{"compound": "gas-phase dissociative ionization e⁻ + Al(NMe2)3 → Al(NMe2)2⁺ + NMe2 + 2 e⁻", "method": "PBE0-D3(BJ)//ωB97X-D3(BJ)", "remark": "not checked against measurements", "thermochemical reaction threshold ΔE(0 K) [eV]": 10.11}
{"compound": "(Ca, Hf)-codoped w-AlN with Ca on 4.17% and Hf on 4.17% of cation sites", "system": "cell and ions relaxed to zero stress, single Al44Ca2Hf2N48 SQS cell", "method": "r²SCAN+rVV10", "Al effective coordination number": 4.0, "average length of bonds to Al [Å]": 1.896, "Ca effective coordination number": 4.0, "average length of bonds to Ca [Å]": 2.230, "Hf effective coordination number": 4.0, "average length of bonds to Hf [Å]": 2.036}
{"compound": "wurtzite aluminum nitride", "space_group": "P63mc", "system": "silicon-vacancy pair (Si_Al–V_Al), ground-state structure at each charge state q", "method": "r²SCAN", "remark": "not checked against measurements", "V_rel (q = -1, E_F = VBM) [Å³]": 0.6, "relaxation volume in charge state -1 with the Fermi level at the conduction band minimum [Å³]": -6.2, "strain derivative of the defect formation energy, dE_f/dε, for biaxial tension in the (001) plane, q = -1, E_F at the VBM [meV/%]": -132, "strain derivative of the defect formation energy for uniaxial stress along [100] (tensile strain positive), charge state -1, E_F at the VBM, minimum over defect orientations [meV/%]": -70, "formation energy change per unit tensile strain under [100] uniaxial stress, highest value over orientations, q = -1, E_F at the valence band maximum [meV/%]": -18}
{"compound": "InGaZnO4 with an amorphous structure", "system": "In atom (bonded to 6 O; to 5 O without the defect; 3.39 Å from the defect) at interstitial H (charge +1; as a hydroxyl; nearest metals Ga at 2.4 Å, Zn at 2.5 Å, Zn at 2.7 Å, Zn at 2.8 Å and Ga at 2.9 Å)", "method": "HSE06 on r²SCAN geometries", "remark": "such values missed their lab check, which had only other elements; a learned potential made the glass; includes a lasting rearrangement of the glass", "indium-115 quadrupolar coupling C_Q [MHz]": 271}
{"compound": "vacant Hf site in free-standing monolayer 1T-HfS2", "method": "rev-vdW-DF2", "remark": "depends on the cell's size; not checked against measurements", "charge-neutral formation energy, hcp Hf reference [eV]": 7.17, "defect formation energy in the neutral charge state, Hf-rich limit [eV]": 7.17, "defect formation energy in the neutral charge state, S-rich limit [eV]": 2.45}
{"compound": "zinc blende gallium antimonide", "space_group": "F-43m", "system": "lanthanum replacing gallium", "method": "HSE06", "d_NN(La–Sb) at q = +2 [Å]": 3.08, "distance of the La atom from the lattice site, charge +2 [Å]": 1.35, "d_NN(La–Sb) at q = 0 [Å]": 2.97, "distance of the La atom from the lattice site, charge 0 [Å]": 1.73}
{"compound": "bare W(110) vs. amorphous Si3N4, NH2 and NH densities 4.3 and 4.3 nm⁻²", "system": "initial uptake of HfI4 after the inhibitor 3-hexyne (100 Pa; a layer with a one-molecule gap in each cell wherever it stays), at 10 Pa precursor", "method": "transition-state theory on optB88-vdW//r²SCAN+rVV10 (no better than guessing on published processes)", "remark": "r2SCAN+rVV10 missed its lab check on sticking probabilities; first steps on ideal surfaces, not a film's selectivity; one patch of a glass that a learned potential made; the slab has a lower form; this approach missed its lab check on selectivity; uptake on Si3N4 may be too high; uptake on W(110) may be too high", "log10 of the ratio of the uptake rate on W(110) to that on Si3N4 at 150 °C": 0.0, "log10 of the ratio of the uptake rate on W(110) to that on Si3N4 at 250 °C": -0.5}
{"compound": "PO adsorbed on Ru(10-15)", "method": "RPBE//rev-vdW-DF2", "remark": "the same calculation in rev-vdW-DF2 missed its lab check", "E_form (ref. H2O(g), PH3(g), H2(g)) [eV]": -2.03}
{"compound": "initially adsorbate-free β-Ga2O3(010) surface in a rearranged configuration, at an adsorbed HCl loading of 7.3/nm²", "system": "periodic surface cell, 1.37 nm² in area", "method": "rev-vdW-DF2//r²SCAN+rVV10", "remark": "a rebuilt layer, which a real surface needn't reach", "modification-induced vacuum level shift, measured against the potential deep inside the slab [eV]": 0.10}
{"compound": "bare Si(100), with buckled dimers (p(2×2))", "system": "Cl atom (bonded to Si of the surface) of reacted SiH3Cl (split into SiH3 (on Si) and Cl (on Si)), coverage 0.85 per nm²", "method": "r²SCAN ΔSCF on r²SCAN+rVV10 geometries", "remark": "not checked against measurements; other products may be lower", "Cl 2p3/2 binding energy shift relative to Cl bonded to Si in gas-phase SiH3Cl [eV]": -2.24, "Cl 2p3/2 initial-state shift vs. Si-bound Cl in SiH3Cl(g) [eV]": 0.16, "screening contribution to the Cl 2p3/2 binding energy shift with respect to Cl bound to Si in gaseous SiH3Cl [eV]": -2.40}
{"compound": "MoSi2 (molybdenum disilicide)", "system": "(3 2 -1)-oriented surface, C11b structure, unreconstructed, vicinal to (110), lowest-energy edge termination in PBEsol at midway chemical potentials, whose least coordinated atom is Si with 5 neighbours, stoichiometric", "method": "r²SCAN+rVV10 on rescaled PBEsol geometries", "remark": "not checked against measurements", "E_surf [J m⁻²]": 2.7}
{"compound": "bcc Mo(110) / about 7 Å of melt-quenched MoO2 / hcp Ru(0001) junction", "system": "the lowest in energy of 3 small samples, listed from the bottom up, matched at 14:15 surface cells, strained by up to 1.4%, each crystal's close-packed rows turned from the last one's by 11°", "method": "r²SCAN", "remark": "a learned potential made the glass; the film has reacted with the leads", "Bader charge transfer per unit area, bottom Mo (positive when this Mo donates electrons) [e/nm²]": 9.2, "MoO2 net Bader charge per unit interface area [e/nm²]": -8.0, "net Bader charge of the upper Ru normalised to interface area [e/nm²]": -1.2}